First-principles data

At the r2SCAN+rVV10 level, Li4Hf3S8 (R-3m) shows an E_form of -1.70 eV per atom.